Calculated properties

When Sn2TeSeO10 (space group C2) is calculated with HSE06, the median optical transition energy is 10.61 eV and the mixing energy relative to SnSeO5 and SnTeO5 in the C2/c structure is 7.037 meV/atom.
We ran r2SCAN on BaSiS3 (space group C2/m) and found that its median optical transition energy is 7.205 eV.